First-principles data

C_Si + H near the 4H-SiC/SiO2 interface (polar faces), in the 4H-SiC, 6.4 Å away from interface 2 with SiO2, C face (000-1) / HSE06 (remark: one site in one model) / net magnetic moment (spin only) in charge state -1: 0.00 Bohr magnetons